Computed values

* tetragonal Ba4GeP (P4/mmm, No. 123): HISS electronic density of states near the Fermi level (within about 0.2 eV) 0.544 states/eV per atom, polycrystalline shear modulus in the Voigt-Reuss-Hill approximation 13.23 GPa, E_Hill 34.31 GPa, C11 45.56 GPa, C12 26.15 GPa, C13 13.00 GPa
* trigonal SnSiTe3 (P-31m, No. 162): DFT (LDA) volume 29 Å³/atom